As on Ga's site with added H near the interface of Al2O3 on cation-terminated In0.5Ga0.5As(001), 9.3 Å inside In0.5Ga0.5As from interface 2, where its bottom cation-terminated (001) surface meets Al2O3 by r²SCAN (remark: one site in one model; one charge is only metastable; the passivant doesn't stay bonded at the defect; the same calculation in HSE06 missed its lab check) => transition level above valence band of In0.5Ga0.5As (+1/0) 0.44 eV, transition level above valence band of In0.5Ga0.5As (+1/-1) 0.44 eV
amorphous In-Zn-O with In:Zn = 1:2, O atom (bonded to 1 In and 3 Zn; 3.31 Å from the defect) at an O vacancy with one H 2.9 Å away (charge -1; as H on metal; the missing O was bonded to 1 In and 3 Zn; the metals nearest to the vacant site are Zn at 1.5 Å, Zn at 1.6 Å, Zn at 1.9 Å, In at 2.7 Å and In at 2.9 Å) by HSE06 on r2SCAN geometries (remark: such values missed their lab check; a learned potential made the glass; metals trap two of the electrons, and in HSE06 such forms are almost never as stable as charge +1) => quadrupole coupling C_Q of ¹⁷O -1.88 MHz
aminated monoclinic-phase HfO2(001) surface with 3.8 nm⁻² bridging NH2 plus 3.8 nm⁻² bridging OH, band of the N-H stretch of NH bonded to three Hf (one mode per cell) at the reacting site after the step N-H* + HfCl4 → N-HfCl3* + HCl, lateral cell size 1.1 nm² by rev-vdW-DF2 (remark: the product may have lower forms) => mean length of the stretching bonds 1.026 Å
Hf(CH3O)(MeCp)2(NH3) adsorbed on Hf/N-terminated HfN(100) by rev-vdW-DF2 => net Bader charge on the adsorbate -0.50 e, work function change on adsorption (one adsorbate per 1.54 nm²) -0.21 eV, highest harmonic wavenumber of the adsorbate 3351 cm-1
layered hexagonal (held flat) GaN with Li on 12.5% of the cation sites and Ti on 25% of the cation sites, stress-free, one quasi-random Ga30Ti12Li6N48 cell by HSE06 on r2SCAN+rVV10 geometries (remark: not checked against measurements) => highest filled level relative to the wurtzite phase's (aligned at the anions) 0.09 eV, lowest empty level relative to the wurtzite phase's (aligned at the anions) 0.06 eV
6-atom Sn cluster on Si(100)-(2×1):H with one H on each dimer atom, lowest-lying isomer found, unreacted with the support by HSE06+D3(BJ)//r2SCAN+rVV10 (remark: the same calculation in r2SCAN+rVV10 missed its lab check; includes a change of depth between the clusters; rests on an intact structure that is metastable against reacting with the surface) => energy to split into adsorbed clusters of 4 and 2 atoms 2.78 eV
gaseous Pt(NH2)3Cp by ωB97M-V//ωB97X-D3(BJ) (remark: a ground state's spin is unsure) => ground-state spin multiplicity 1
Au (Fm-3m), Fe on Au's site at the top of the slip by 1/6[11-2] on (111) by r²SCAN (remark: not checked against measurements) => segregation energy (on the site nearest the fault plane, negative if bound) 0.054 eV, segregation energy (on the lowest site near the fault, negative if bound) 0.003 eV, change in the fault energy per 1% of sites (estimated for a dilute random solution) 1.2 mJ/m²
single Cd atom on suspended single-layer 1T-HfSe2 with one V_Se in the top face by r2SCAN+rVV10 (remark: this method missed its lab check) => binding energy (at its deepest site, against the free atom, positive if bound) 1.32 eV, energy relative to the free atom (at the transition state for passing through) 1.53 eV, energy relative to bulk Cd (at its deepest site) 0.01 eV, energy relative to bulk Cd (at the transition state for passing through) 2.86 eV, energy relative to an adatom on the pristine sheet (at its deepest site) -1.06 eV, energy relative to an adatom on the pristine sheet (at the transition state for passing through) 1.79 eV
the second intermediate in the aqueous cleavage of the Si-H bond of Si(SiH3)2(OH)-H (a cluster model of silicon) by OH⁻ with N(CH3)4⁺, 3 further explicit waters, etchant at 1 mol/L, its parts already together, associative path; at this point: with the bond broken and a new group on the center by B3LYP-D4/C-PCM => Si-H distance (bond to the leaving group) 3.410 Å
Cl interstitial in amorphous In-Ga-Zn-O (In:Ga:Zn = 10:1:1) by DD-PBE0 (remark: a learned potential made the glass; not checked against measurements; a lower hop is often missed; one hop doesn't show how mobile it is) => standard deviation over sites of the lowest single-hop barrier (charge -1, Cl moves to another place) 0.65 eV
Al(CH3)2Cl adsorbed on Al-terminated RuAl(100) precovered with 14.9 Al per nm², 1.07 nm² cell by rev-vdW-DF2 (remark: the layer is metastable) => net Bader charge on the adsorbate -0.25 e, work function change on adsorption 0.20 eV, highest harmonic wavenumber of the adsorbate 3012 cm-1
trigonal Al3Pt2 (P-3m1, trigonal), free-standing 1.18 nm diameter [2-1-10] nanowire, periodic Al17Pt12 cell of 29 atoms, current parallel to the wire at 300 K, weighted by atomic-sphere projections by r²SCAN (remark: partly reconstructed from the ideal cut) => share of the ballistic conductance (on the undercoordinated atoms) 79.0 %
thermal ALD of HfSi on Si-terminated HfSi(210) (axes b < c < a) from HfCp2Cl2, then SiH4, doses: 10 Pa for 2 s then 100 Pa for 10 s, with 5 s purges by a mean-field microkinetic model on rev-vdW-DF2 (worse than guessing on published processes) (remark: this model missed its lab check; the model has no sink for the precursor's carbon, so any that stays limits growth; no growth of HfSi, with solid SiC favoured; that may be false, as this functional puts deposition too far uphill) => net Hf growth per cycle (400 °C) 0.00 atoms/nm², net Si growth per cycle (400 °C) 0.00 atoms/nm²
W self-diffusion along the coincidence interface of W(110) with Al-terminated α-Al2O3(0001), 11:4 lattice match, 7.1° rotation, strains of 3% and -3.4% in Al2O3 by r²SCAN (remark: this method missed its lab check; an idealized interface; the cell's two interfaces act on each other across the thin layer) => formation energy of the W vacancy 1.46 eV
GeO2 (amorphous), reaction Ge-O + NH3 → Ge-NH2 + H-O of one molecule with one Ge-O bond, one chosen typical bond, 1.76 Å, Ge under attack bonded to O at 1.74, 1.75, 1.76, 1.77 Å, leaving O with 2 Ge inclined 126° to the bond by rev-vdW-DF2 on r2SCAN+rVV10 geometries (remark: barely checked against measurements; a learned potential made the glass; other bonds change too; probably about 0.2 eV too low, to judge by coupled cluster on molecules; the highest of 2 saddles; the attacked bond doesn't fully break; a higher saddle may lie on the way) => transition-state energy (relative to the free gas and the empty glass) 0.75 eV
a single Al adatom at a B step (with a triangular microfacet) of Pd(111) by transition-state theory on r2SCAN+rVV10 with PBEsol's prefactor (remark: this method missed its lab check on barriers; the adatom is metastable, as it's lower once it enters or rearranges the surface; the slab's magnetism may be an artefact) => rate per path of hopping on the terrace (25 °C) 4.6e+09 s⁻¹, rate per path of hopping on the terrace (100 °C) 1.8e+10 s⁻¹, rate per path of hopping on the terrace (250 °C) 8.5e+10 s⁻¹, rate per path of hopping on the terrace (400 °C) 2e+11 s⁻¹
AlN (10-10) face with all top aluminum sites singly occupied by NH2 and all top nitrogen sites singly occupied by hydrogen, Cl atom (in Cl3Ti; bonded to Ti) of the adsorbed product of the step N-H* + TiCl4 → N-TiCl3* + HCl, adsorbate coverage of 1.08 per nm² by r2SCAN on r2SCAN+rVV10 geometries (remark: the product may have lower forms) => Bader charge of Cl (ground state) -0.63 e, Bader charge of Cl (with the core hole, counting its charge) 0.08 e, adsorbate's gain of Bader electrons with the core hole (which overstates the charge transfer) 0.28
the reaction Ni(EtCp)2* → Ni(EtCp)* + (EtCp)* on Al-terminated Ni2Al3(10-11) by rev-vdW-DF2 (remark: this method missed its lab check; DFT didn't follow the whole path; the saddle is mainly another motion than the bond's breaking) => activation barrier from the adsorbed reactant 0.87 eV, energy of the transition state relative to the gas-phase reactant -1.22 eV
hydroxylated anatase TiO2(001) at a terminal OH coverage of 4.7 nm⁻², C atom (in C2H3O2; bonded to 2 O and C) of the adsorbed product of the step OH* + AcOH → OAc* + H2O, adsorbate coverage of 0.78 per nm² by HSE06 ΔSCF on r2SCAN+rVV10 geometries (remark: not checked against measurements; the real surface's full reconstruction is left out; the product may have lower forms; less sure, as electrons probably drifted into a level that the hole pulls down) => core-level C 1s binding-energy shift (relative to C bonded to 2 O and C in gaseous AcOH) -0.87 eV
cubic AlSc (Pm-3m, cubic), vacancy-mediated migration of osmium, starting from Os_Sc + V_Sc, lowest-energy pair with Os moved to the Al site by RPBE on r2SCAN geometries (remark: the same calculation in r2SCAN missed its lab check) => activation energy of diffusion at a fixed vacancy concentration 1.04 eV
hydrogen outdiffusion at the ruthenium (10-11) surface, 1.5 hydrogen atoms nm⁻², deeper (2.15–4.3 Å) to shallow (≤ 2.15 Å) subsurface site, each the most stable in its range, no quantum tunneling by BEEF-vdW + harmonic transition-state theory on rescaled rev-vdW-DF2 geometries and vibrations (remark: the same calculation in rev-vdW-DF2 missed its lab check) => log10 of the rate constant in s⁻¹ (200 °C) 7.2, log10 of the rate constant in s⁻¹ (300 °C) 8.2, log10 of the rate constant in s⁻¹ (400 °C) 8.9
InF3(01-12) surface, reaction In(acnac)3* → In vacancy + In(acnac)3(g) (acnac = 4-iminopent-2-en-2-olate) at a top In atom (originally bonded to 6 F), lateral cell area of 1.17 nm² by r2SCAN+rVV10 (remark: not checked against measurements; a state may be metastable; crowded by its periodic images) => desorption energy of the etch product 3.75 eV
nitrogen-on-oxygen substitutional defect in amorphous indium-gallium-zinc oxide (In:Ga:Zn molar ratio of 2:3:1), original O-site coordination: 1 Ga + 3 In at 1.98, 2.14, 2.20 and 2.28 Å, respectively by DD-PBE0 (remark: a learned potential made the glass; not checked against measurements, and a related check on crystals missed; one site in one model) => transition level below conduction band (+1/-1) 0.94 eV, transition level above valence band (+1/-1) 2.54 eV
Hf at the bcc Mo Σ13 (431)[-111] symmetric tilt boundary, solute concentration at the boundary of 1 atom/1.01 nm² by RPBE (remark: only its sign in r2SCAN was checked against measurements) => Rice-Wang change in the work of separation per solute atom (negative if embrittling) (solute at its most stable site on either fracture surface) 0.08 eV
vacancy of Mo beside O on Se's site in free-standing monolayer 2H-MoSe2 by rev-vdW-DF2 (remark: such values missed their lab check) => transition level above valence band (+1/0) 0.01 eV, transition level below conduction band (+1/0) 1.49 eV, transition level relative to the vacuum level (+1/0) -5.53 eV, transition level above valence band (0/-1) 0.78 eV, transition level below conduction band (0/-1) 0.71 eV, transition level relative to the vacuum level (0/-1) -4.75 eV
Hg(C2O4)(OH)(H2O)⁻ (aq), seesaw, singlet, ligand bound by 2 carboxyl O; ligand, in any protonation state: oxalate by B3LYP-D4/C-PCM with 12 explicit outer waters => mean bond length from Hg to the ligand's carboxyl O 2.308 Å, mean bond length from Hg to hydroxide 2.042 Å, mean bond length from Hg to water 2.684 Å, number of hydrogen bonds donated to the outer waters 3, number of hydrogen bonds accepted from the outer waters 7
interstitial H in amorphous In-Si oxide (In:Si = 14:1), 152-atom sample no. 1 by HSE06 (relaxed in HSE06) (remark: a learned potential made the glass; not checked against measurements; the RPA puts such levels lower in energy) => transition level below conduction band (+1/-1, between each charge's most stable site, counting only the hydride at -1) -1.19 eV, transition level below conduction band (+1/-1, between each charge's most stable site) -1.19 eV
initially clean ZrN(100) after adsorption of 7.2 O atoms per nm², lateral cell area of 0.84 nm² by r2SCAN+rVV10 (remark: a rebuilt layer, which a real surface needn't reach; the slab may be too thin) => mean Bader charge (added O bonded to 3 Zr) -1.32 e, mean O-Zr bond length (added O bonded to 3 Zr) 2.156 Å
orthorhombic MoN (Pnma, orthorhombic), interstitial rhenium diffusion, axes b < c < a by r²SCAN (remark: not checked against measurements; the perfect host can distort, which makes this less sure) => migration barrier (along [010]) 3.44 eV, upper bound on the migration barrier (in all three dimensions) 3.48 eV, solution energy at the highest saddle (against bulk Re) 11.81 eV
cubic BeTe (F-43m, cubic), sheared along [11-2] on (111), cell otherwise free to relax by r²SCAN => distance between the Be-Te neighbours that the load stretches most (at 38.5% shear strain) 2.590 Å, distance between the Be-Te neighbours that the load stretches most (at 42% shear strain) 2.620 Å, distance between the Be-Te neighbours that the load stretches most (at 45.5% shear strain) 2.699 Å
InSb (F-43m) with Se on 1.56% of the Sb sites (2.3×10²⁰ cm⁻³), periodic array of neutral dopants, at the undoped r2SCAN+rVV10 lattice, no spin-orbit coupling by LAK on r2SCAN geometries (remark: not checked against measurements) => shift on doping of the lowest level into which the conduction band edge splits -0.107 eV, spectral weight of the lowest level into which the conduction band edge splits 90 %, shift on doping of the second-lowest level into which the conduction band edge splits 0.429 eV, spectral weight of the second-lowest level into which the conduction band edge splits 8 %